DFT results

Formula & Symmetry & Case & Method & Remark & Result \\
\hline
orthorhombic TiSi & No. 65 & (010) face, 8.3 Å thick film & LDA (VWN) & - & density of states within about 0.2 eV of the Fermi level 0.859 states/eV per atom \\
TiNi3-type ThPd$_{3}$ & - & neutral H in an interstitial position, 32-atom host supercell & r²SCAN & - & density of states within about 0.4 eV of the Fermi level 0.212 states/eV per atom \\
orthorhombic LaSbO$_{4}$ & No. 60 & (010) face, 12.9 Å thick film & GGA-PBEsol & - & ionization energy 5.33 eV \\
In3PAsSb & Cm & (010) surface, 8.9 Å film & MACE-MPA-0 (machine-learned potential) & - & surface energy 0.43 J/m2 \\
15R-SiC & - & N-on-C substitution (site 1 of 5), substituted fraction x = 1/20 & GGA-PBEsol & - & lattice constant a 3.076 Å; lattice constant c 37.69 Å; mean distance from the doped site to its 4 nearest neighbours 1.915 Å; change in volume per atom -0.542 % \\
2H-Ge & - & (0001) face, H-capped slab of thickness 16.5 Å & rSCAN & - & electron affinity 4.04 eV \\
tetragonal Cu$_{2}$S & No. 96 & (001) face, 5.2 Å thick film & r²SCAN & - & surface energy 0.53 J/m2 \\
tetragonal AgInS$_{2}$ & - & (110) face, 6.2 Å thick film & PBEsol+D3 & - & ionization energy 5.87 eV \\
tetragonal CdSiBi$_{2}$ & No. 122 & - & r²SCAN & - & volume 33.6 Å³/atom \\
orthorhombic ordered Cd$_{0.5}$Zn$_{0.5}$O & No. 26 & (010) face, 6.1 Å thick film & HSE06@PBE & - & calculated smallest direct gap 2.255 eV \\
In4Al3GaSe4Te4 & - & sheet & WC & doubtful: it includes the strain energy of another functional's geometry & energy of mixing from InGaSeTe and InAlSeTe as such sheets -2.285 meV/atom \\
B2AlP2As & P3m1 & (11-20) surface, 5.2 Å film & GGA-PBE & - & work function 5.32 eV \\
FeB-type HfSi & Pnma & (001) surface, 10.5 Å film & revPBE & - & work function 3.93 eV \\
hexagonal MnB$_{2}$ & No. 191 & Ti-on-Mn substitution, substituted fraction x = 1/8 & GGA-PBE & not the ground state & density of states within about 0.4 eV of the Fermi level 0.397 states/eV per atom; spin polarisation near the Fermi level 2.27 %; net spin moment of the cell 12.61 μB; largest spin moment on one atom 2.067 μB \\
monoclinic Bi$_{3}$Sb$_{3}$Se$_{4}$Te$_{5}$ & No. 8 & free-standing 2D crystal, 1-layer-thick film & PBE+D3(BJ) & doubtful & ionization energy 5.12 eV \\
InAlO3 & R32 & neutral In vacancy, 40-atom cell & GGA-PBEsol & - & mean outward shift of the defect site's first shell of neighbours 0.132 Å; largest shift of a host atom 0.466 Å \\